First-principles data

Crystal	Space group	System	Theory	Remark	Result
alpha-quartz silicon(IV) oxide	-	interstitial N, net spin 1 μB at charge -2 and 0 μB at charge -3, in a metastable form at charge -2	HSE	one charge is never the lowest (negative U); an unsure charge correction; the carrier moves to other atoms on the way, and a lower barrier may exist; one vibration describes it poorly; such barriers missed their lab check, and real ones can be far lower	Marcus capture barrier (hole capture at charge -3) 1.42 eV
copper (Cu)	Fm-3m, cubic	Mo_Cu-C_i pair, 108-site supercell, 4.09 Å apart, sharing 1 host neighbour, C beside 6 Cu	PBEsol on rescaled r2SCAN geometries	not checked against measurements	binding energy (positive if they attract) 0.033 eV
wurtzite AlN	P63mc	Ge on Al's site, charge -1, no free-carrier scattering, 1e20 defects/cm³	r2SCAN + T-matrix and Boltzmann transport	this method missed its lab check on dopants that give free carriers; the defect's scattering is probably a little low	lattice thermal conductivity at 300 K (perpendicular to c) 105 W/(m K); lattice thermal conductivity at 300 K (along c) 105 W/(m K)
5-layer stack of WSe2 in AbA BcB CbC BcB AbA stacking	-	sites lettered from the bottom, anions in capitals	optB86b-vdW	not checked against measurements	lattice constant (fixed at the lone layer's) 3.297 Å; interlayer binding energy (per interface) 25.13 meV/Å²; electrostatic potential step (vacuum above minus below) 0.0 mV; out-of-plane 2D polarization (positive upward) 0.000 pC/m
monoclinic HfO2	P21/c	interstitial O, net spin 1 μB at charge +1 and 0 μB at charge 0	r²SCAN	one vibration describes it poorly; from an extrapolated curve; such barriers missed their lab check, and real ones can be far lower	Marcus capture barrier (electron capture at charge +1) 1.70 eV
diamond cubic elemental silicon	-	substitutional Al paired with interstitial Ni, in its lowest form at each charge	r²SCAN	-	transition level above valence band (0/-1) 0.40 eV; pressure coefficient of the transition level's height above the valence band (0/-1) -11 meV/GPa; pressure coefficient of the transition level's depth below the conduction band (0/-1) -7 meV/GPa
Ga(PH3)⁺ + H + 2e⁻ channel in electron ionization of gaseous GaH(PH3)	-	-	ωB97M-V//ωB97X-D3(BJ)	not checked against measurements	thermochemical threshold energy at 0 K 8.14 eV
wurtzite GaN	P63mc	Ti on Ga's site, net spin 0 μB at charge +1 and 1 μB at charge 0	r²SCAN	one charge would lose its carrier to a band; from an extrapolated curve; such barriers missed their lab check, and real ones can be far lower	Marcus capture barrier (electron capture at charge +1) 0.33 eV; Marcus capture barrier (hole capture at charge 0) 2.03 eV
amorphous InGaZnO4	-	Zn atom (bonded to 3 O and 1 H; to 4 O without the defect; 1.75 Å from the defect) at interstitial H (charge -1; as H on metal; nearest metals Ga at 1.6 Å, Zn at 1.7 Å, In at 2.9 Å, Zn at 3.0 Å and Zn at 3.5 Å)	HSE06 on r2SCAN geometries	such values missed their lab check; a learned potential made the glass; usually not the lowest form at this charge; includes a lasting rearrangement of the glass	quadrupole coupling C_Q of ⁶⁷Zn -25.4 MHz
gas-phase reaction Sn(OMe)4 + HF → SnF(OMe)3 + MeOH	-	-	ωB97M(2)//PBE0-D3(BJ)	not checked against measurements; the saddle lies below the separated products; the reactants first form a complex; the barrier from the reactants' complex may be much higher	activation enthalpy at 298 K (one step, from separated reactants) -34.1 kJ/mol
NaGe6As6	C2/m, monoclinic	r2SCAN structure, axes b < c < a	r2SCAN + Boltzmann transport with a constant mean free path	not checked against measurements	transverse orbital magnetoresistance Δρ/ρ (averaged over three axes, with field times mean free path at 100 T nm) 2.1 %; transverse orbital magnetoresistance Δρ/ρ (averaged over three axes, with field times mean free path at 1000 T nm) 61 %; longitudinal orbital magnetoresistance Δρ/ρ (averaged over three axes, with field times mean free path at 100 T nm) 1.0 %; longitudinal orbital magnetoresistance Δρ/ρ (averaged over three axes, with field times mean free path at 1000 T nm) 22 %
BH2* dissociation to BH* + H* at the (111) surface of molybdenum	-	-	rev-vdW-DF2	not checked against measurements	reaction energy (each species adsorbed separately) 0.14 eV
a free-standing (010) film of 6 cation layers cut from monoclinic (P21/c) Hf0.5Zr0.5O2	-	Hf and Zr in alternate planes, in-plane lattice relaxed, with areas as cut, bare	one-shot HSE06 on r2SCAN+rVV10 orbitals and geometries	not checked against measurements; the k-mesh can miss a band edge	electron affinity (from the bulk band edge, face with the higher vacuum level) 3.44 eV; electron affinity (from the bulk band edge, face with the lower vacuum level) 3.41 eV
an O vacancy holding one H in amorphous In-Zn oxide (In:Zn = 1:5)	-	mean over 7 sites with 4 Zn around the site, Fermi level at the conduction band minimum, against ½O2 and ½H2	HSE	a learned potential made the glass; not checked against measurements	formation energy (charge +1) 2.69 eV
amorphous In-Ga-Zn oxide (In:Ga:Zn = 3:1:1)	-	O atom (bonded to 4 In at 2.14 to 2.21 Å), defect-free, quenched sample 1	HSE06 on r2SCAN geometries	such values missed their lab check; a learned potential made the glass	quadrupole coupling C_Q of ¹⁷O 1.15 MHz
LaRh2P2	P4/nmm	r2SCAN structure	HSE06 + Boltzmann transport with a constant mean free path	the same calculation in r2SCAN missed its lab check; so anisotropic that a polycrystal's value can lie far from the mean	ordinary weak-field Hall coefficient at 295 K (negative if electron-like) (field along a) 4.76 ×10⁻¹⁰ m³/C; ordinary weak-field Hall coefficient at 295 K (negative if electron-like) (field along c) 2.30 ×10⁻¹⁰ m³/C; ordinary weak-field Hall coefficient at 295 K (negative if electron-like) (averaged over directions) 3.94 ×10⁻¹⁰ m³/C